Computed values

formula, symmetry, functional, optical permittivity ε_opt, refractive index, n_max − n_min, electronic zero-frequency reflectivity R(0), clamped-ion polarisability [Å³ per formula unit]
Ba₃Li₄As₄, Immm, HSE06 hybrid DFT, 8.41, 2.90, 0.067, 0.237, 45.5
HgZnS2, Pmc21, HSE06 hybrid DFT, 6.17, 2.48, 0.054, 0.182, 13.6
MgBa₂B₆O₁₂, R-3, HSE06 hybrid DFT, 2.76, 1.66, 0.113, 0.062, 21.2
VCr₂Se₄, C2/m, HSE06 hybrid DFT, 10.1, 3.18, 0.243, 0.272, 24.7